Simulation summary

LaAgTa2O7 (space group I-4m2), uniaxial strain ∥ [110]: -3% / r2SCAN+D3(BJ) / electron effective mass 0.54 m_e
MgCd2MnS4 (space group Pm) / DFT-PBE / electron effective mass 0.16 m_e
defect chalcopyrite HgGa2Se4 / PBE+D3(BJ) / electron effective mass 0.11 m_e
CuAlTe2, sheet, +6% uniaxial strain in its plane, at right angles to a shortest lattice vector / GLLB-SC / electron effective mass 0.21 m_e
ordered Mg2Ge0.5Sn0.5O4 (space group P3m1) / DFT-PBE / electron effective mass 0.36 m_e
sibirskite (CaHBO3), +2% equibiaxial strain in (001) / DFT-PBE / electron effective mass 0.52 m_e
In6Se5S (space group Cm) / PBE+D3 / electron effective mass 0.08 m_e
CuSbI4 (space group P2/m) / DFT-r2SCAN / electron effective mass 0.24 m_e
ordered In0.25Ga0.75S (space group P3m1) / PBE+D3(BJ) / electron effective mass 0.18 m_e
YSeH (space group P-6m2), +1% equibiaxial strain in (0001) / revPBE / electron effective mass 0.28 m_e
Pb3ZrTi2O9 (space group Pm) / DFT-PBEsol (remark: doubtful) / electron effective mass 0.96 m_e
ZnBi2Te4, two-dimensional structure, in-plane εxx = εyy = +2.4% / revPBE / electron effective mass 0.08 m_e
ordered Ge0.25Si0.75 (space group Cm), uniaxial strain ∥ [001]: -2% / RPBE / electron effective mass 0.27 m_e
InS, sheet / PBE+D2 / electron effective mass 0.24 m_e
SnSi4C5 (space group P3m1), -3% uniaxial strain along [1-100] / GLLB-SC / electron effective mass 0.39 m_e
ordered ZnS0.25Se0.25Te0.5 (space group Pm), under 1.5 GPa / DFT-PBE / electron effective mass 0.10 m_e
monoclinic HfO2 (space group P21/c), -1.5% biaxial strain in the (100) plane / DFT-PBE / electron effective mass 1.56 m_e
ordered Hf0.5Zr0.5SiO4 (space group I-4m2), -2.4% [100] uniaxial strain, lateral dimensions fixed / DFT-PBEsol (remark: doubtful) / electron effective mass 1.75 m_e
KAg2TaS4 (space group I-42m) / DFT-PBE / electron effective mass 0.53 m_e
Zn4InGaO7 (space group P6_3/mmc) / DFT-r2SCAN / electron effective mass 0.20 m_e
ordered Ti0.5Zr0.5S2 (space group P3m1), uniaxial strain ∥ [11-20]: -1.5% / WC (remark: doubtful: the gap is so narrow that the bands may be inverted) / electron effective mass 0.90 m_e
BaAl2ZrO6 (space group R32) / DFT (LDA) / electron effective mass 0.84 m_e
ordered Ge0.5Si0.5O2 (space group I-4m2) / mBJ / electron effective mass 0.44 m_e
ordered AlP0.5As0.5 (space group Cm) / DFT-r2SCAN (remark: doubtful) / electron effective mass 0.32 m_e